the gas-phase protolysis MoO2(acac)2 + N2H4 → MoO2(NH2NH)(acac) + Hacac, Hacac: acetylacetone (enol), acac: acetylacetonate
functional: PW6B95-D3(BJ)//ωB97X-D3(BJ)
remark: the same calculation in ωB97M-V missed its lab check on transition metals' reaction enthalpies
enthalpy of reaction at 298 K: 45.4 kJ mol⁻¹

clean InAs(001)-β2(2×4), reaction H2(g) → H* + H* (dissociative adsorption) at the two atoms of one dimer (bare As and bare As), upper dimer, 2.96 nm² supercell
functional: transition-state theory on rev-vdW-DF2//r²SCAN+rVV10
remark: r2SCAN+rVV10 missed its lab check on barriers
log rate (base 10, s⁻¹ per free site) with the gas at 1 Torr as the initial state, at 400 °C: -10.5
log rate (base 10, s⁻¹ per free site) with the gas at 1 Torr as the initial state, at 550 °C: -7.7
log rate (base 10, s⁻¹ per free site) with the gas at 1 Torr as the initial state, at 700 °C: -5.8

N<sub>2</sub>H<sub>4</sub>(ads) → NH<sub>2</sub>NH(ads) + H(ads) on the Ir(100) surface
functional: rev-vdW-DF2
nitrogen-hydrogen distance in the activated complex (bond being broken): 1.49 angstrom
rigid-slab imaginary frequency at the first-order saddle point, given as a positive number: 1104 cm⁻¹
q<sub>Bader</sub>(ads) at the TS: 0.07 e
ΔZPE‡ (forward): -0.22 eV

Se on Si's site near the interface of SiO2 on Si(001), 3.7 Å into the Si from interface 1
functional: TASK
remark: one site in one model; the same calculation in HSE06 missed its lab check
(+2/+1) charge transition level above the Si VBM: 0.07 eV
(+1/0) charge transition level above the Si VBM: 0.81 eV